First-principles data

When monoclinic Ni1 Ru3 (C2/m) is calculated with r2SCAN, the lowest optical phonon at the zone centre (negative if imaginary) is 103.5 cm⁻¹.

We ran MACE-MPA-0 (machine-learned potential) on orthorhombic Na2 O4 Pd3 (Immm) (uniaxial [001] strain of -2%) and found that its lowest optical phonon at the zone centre (negative if imaginary) is 78.15 cm⁻¹.

We ran PBEsol on RbMgSbI6 (P312) (at 8 GPa) and found that its lowest optical phonon at the zone centre (negative if imaginary) is -45.36 cm⁻¹, its mean electronic relative permittivity is 6.248, its long-wavelength refractive index (mean over directions) is 2.500 and its birefringence (extraordinary less ordinary index) is -0.061.

When triclinic B3 K1 S5 (P1) (uniaxial [010] strain of -2.4%) is calculated with HSE06, the lowest optical phonon at the zone centre (negative if imaginary) is 67.08 cm⁻¹.

When InGa2N3 (I-4m2) is calculated with PBEsol, the lowest optical phonon at the zone centre (negative if imaginary) is 122.2 cm⁻¹, the mean lattice thermal conductivity at 300 K is 82.17 W/(m K), the lattice thermal conductivity across the c axis at 300 K is 94.96 W/(m K) and the mean lattice thermal conductivity at 300 K with a single isotope of each element is 90.96 W/(m K).

We ran PBEsol on monoclinic Cd3 S2 Te4 Zn3 (Cm) (biaxially strained by +1.5% in the (001) plane, cell otherwise fixed) and found that its lowest optical phonon at the zone centre (negative if imaginary) is 25.02 cm⁻¹.

We ran PBEsol on hexagonal Al3 Cu1 La3 Si2 (P6̄2m) and found that its lowest optical phonon at the zone centre (negative if imaginary) is 81.35 cm⁻¹, its resistivity from phonons at 300 K (in the basal plane) is 75.71 μΩ cm, its resistivity from phonons at 300 K (along c) is 120.7 μΩ cm, its electron-phonon coupling constant λ is 0.692 and its electrons' mean free path at 300 K is 3.192 nm.

We ran HSE06+D3(BJ) on As4S5 (P21/m) (at 1 GPa) and found that its lowest optical phonon at the zone centre (negative if imaginary) is 35.59 cm⁻¹.

We ran PBEsol on trigonal As2 B2 Ga1 N1 (P3m1) and found that its lowest optical phonon at the zone centre (negative if imaginary) is 104.1 cm⁻¹.

When orthorhombic Ca1 Cd1 Se5 Zn3 (Imm2) is calculated with r2SCAN, the lowest optical phonon at the zone centre (negative if imaginary) is 23.41 cm⁻¹, the mean electronic relative permittivity is 5.833 and the long-wavelength refractive index (mean over directions) is 2.415.

When Al2NP (Pmn21) is calculated with PET-MAD-S 1.6 (machine-learned potential), the lowest optical phonon at the zone centre (negative if imaginary) is 133.7 cm⁻¹, the mean lattice thermal conductivity at 300 K is 36.81 W/(m K) and the mean lattice thermal conductivity at 300 K with a single isotope of each element is 36.82 W/(m K).

We ran PET-OMAD-S (machine-learned potential) on orthorhombic Ag1 Ca6 Pt1 (Amm2) (uniaxial [010] strain of +0.75%) and found that its lowest optical phonon at the zone centre (negative if imaginary) is 54.67 cm⁻¹.

When trigonal S1 Se5 Sn2 Ti1 (P3m1) is calculated with r²SCAN+rVV10, the lowest optical phonon at the zone centre (negative if imaginary) is 19.27 cm⁻¹.

We ran r2SCAN on cubic Ba1 Ca1 O6 Ra1 Se1 (F4̄3m) and found that its lowest optical phonon at the zone centre (negative if imaginary) is 108.4 cm⁻¹, its mean electronic relative permittivity is 3.896, its long-wavelength refractive index (mean over directions) is 1.974 and its birefringence (extraordinary less ordinary index) is 0.000.

When cubic Cl6 Fr2 Ga1 Tl1 (Fm3̄m) (constrained to the Fr₂TlInCl₆ lattice) is calculated with PBEsol, the lowest optical phonon at the zone centre (negative if imaginary) is 14.78 cm⁻¹, the mean electronic relative permittivity is 3.453, the long-wavelength refractive index (mean over directions) is 1.858 and the birefringence (extraordinary less ordinary index) is 0.000.

When YInO3 (Pnma) is calculated with r²SCAN+D3(BJ), the lowest optical phonon at the zone centre (negative if imaginary) is 40.80 cm⁻¹, the mean electronic relative permittivity is 4.214 and the long-wavelength refractive index (mean over directions) is 2.053.